First-principles data

When a freestanding sheet of SnGe3S4Se4 is calculated with PET-MAD-S 1.6 (machine-learned potential) (remark: doubtful: the cell and its end members may not have kept one structure), the enthalpy of mixing from the two-dimensional end members SnSSe and GeSSe of the same structure type is 21.48 meV atom⁻¹.
When the Si(Ge) (q = 0) defect (site 2 of 2) in Ge3SiO8 in C2/m (36-atom supercell, referenced to the pure elements) is calculated with DFT (PBEsol), the formation energy is -2.9 eV.
We ran BLYP on the Mo(Zr) defect in Co2ZrSi2 in I4/mmm (1 out of 5) and found that its density of electronic states g(E) within roughly 0.4 eV on either side of the Fermi level is 0.587 states/eV per atom.
When FeCo2 in P-6m2 is calculated with DFT (PBEsol), the magnetic moment per atom is 1.5 μ_B/atom.
When a MnP-type NiSi(001) slab in Pnma (thickness t = 8.4 Å) is calculated with DFT (PBE), the mean nearest-neighbour distance is 2.280 Å, the film thickness measured between the outermost atomic centers is 7.011 Å and the shortest interatomic contact is 2.252 Å.
We ran r2SCAN meta-GGA on the (11-20) surface of BeZn2S3 in P3m1 (7.3 Å film) and found that its ionization potential is 6.5 eV.
When a body-centered cubic Sr(001) slab (thickness t = 7.0 Å) is calculated with DFT-LDA (remark: doubtful: it includes the strain energy of another functional's geometry), the E_surf is 0.4 J/m^2.
We ran DFT-LDA on the V(S) (q = 0) defect (site 1 of 4) in WMo3S4Te4 in Pm (24-atom supercell, referenced to the pure elements) (remark: doubtful: it includes the strain energy of another functional's geometry) and found that its formation energy is 4.2 eV.